DFT results

Task: estimate the DFT-PBEsol result for Nb3Co2NiSi3 (P3m1).
Answer: near-Fermi-level density of states (DOS, window half-width ≈ 0.2 eV) 0.482 states/eV per atom

Q: What does mBEEF give for MgLuPd<sub>4</sub>In<sub>2</sub> (R-3m, rhombohedral)?
A: The near-Fermi-level density of states (DOS, window half-width ≈ 0.2 eV) is 0.351 states/eV per atom.

Task: estimate the DFT (r2SCAN) result for LaAu<sub>2</sub>SbAs (P4/nmm, tetragonal).
Answer: near-Fermi-level density of states (DOS, window half-width ≈ 0.2 eV) 0.318 states/eV per atom

Task: estimate the WC result for Pt<sub>5</sub>ZnAl<sub>2</sub> (Cmmm, orthorhombic).
Answer: near-Fermi-level density of states (DOS, window half-width ≈ 0.2 eV) 0.164 states/eV per atom

Task: estimate the vdW-DF-cx result for Mo2AlN (P63/mmc) (on the lattice of Mo2CrN).
Answer: near-Fermi-level density of states (DOS, window half-width ≈ 0.2 eV) 0.884 states/eV per atom

Task: estimate the BEEF-vdW result for In2CoNiBi2 (R3m).
Answer: near-Fermi-level density of states (DOS, window half-width ≈ 0.2 eV) 0.581 states/eV per atom

Task: estimate the DFT (r2SCAN) result for Ca<sub>2</sub>Mg<sub>5</sub>Si<sub>3</sub> (P4mm, tetragonal) (at the lattice parameters of Sr<sub>2</sub>Mg<sub>5</sub>Si<sub>3</sub>).
Answer: near-Fermi-level density of states (DOS, window half-width ≈ 0.2 eV) 0.223 states/eV per atom

Q: What does hybrid DFT (HSE06) give for Au<sub>2</sub>AgCo<sub>2</sub>Zn<sub>2</sub> (C2/m, monoclinic) (remark: doubtful: it relaxed to a cell whose proportions differ from the given one's by over 8%)?
A: The near-Fermi-level density of states (DOS, window half-width ≈ 0.2 eV) is 0.304 states/eV per atom, the spin polarization around the Fermi energy is -18.35 % and the maximum site-projected spin moment is 2.010 μB.

Q: What does MN15-L give for W<sub>2</sub>Ta<sub>3</sub>Ni (P4/mmm, tetragonal)?
A: The near-Fermi-level density of states (DOS, window half-width ≈ 0.2 eV) is 0.892 states/eV per atom.

Q: What does DFT (LDA) give for Ca2In (P-62m) (remark: doubtful)?
A: The near-Fermi-level density of states (DOS, window half-width ≈ 0.2 eV) is 0.643 states/eV per atom.

Q: What does hybrid DFT (HSE06) give for Mn<sub>2</sub>Fe<sub>3</sub>Pt<sub>2</sub>Co (Pmm2, orthorhombic)?
A: The near-Fermi-level density of states (DOS, window half-width ≈ 0.2 eV) is 0.197 states/eV per atom, the spin polarization around the Fermi energy is 29.13 % and the maximum site-projected spin moment is 4.127 μB.

Q: What does HSE03 give for SrNbB4 (P6/mmm)?
A: The near-Fermi-level density of states (DOS, window half-width ≈ 0.2 eV) is 0.257 states/eV per atom.

Q: What does HISS give for HfTiZr4Si4 (P4/m)?
A: The near-Fermi-level density of states (DOS, window half-width ≈ 0.2 eV) is 0.534 states/eV per atom.

Task: estimate the DFT (LDA) result for Li<sub>3</sub>MgIn<sub>4</sub> (P-4m2, tetragonal).
Answer: near-Fermi-level density of states (DOS, window half-width ≈ 0.2 eV) 0.383 states/eV per atom

Task: estimate the r2SCAN+D3(BJ) result for TaW<sub>2</sub>S<sub>6</sub> (Cm, monoclinic) (under uniaxial strain of +0.8% in the [010] direction).
Answer: near-Fermi-level density of states (DOS, window half-width ≈ 0.2 eV) 0.282 states/eV per atom, strain energy 0.737 meV per atom and uniaxial stress (tension positive) 1.761 GPa

Task: estimate the HSE06+D3(BJ) result for Ti3S3Se2Te (P3m1).
Answer: near-Fermi-level density of states (DOS, window half-width ≈ 0.2 eV) 0.167 states/eV per atom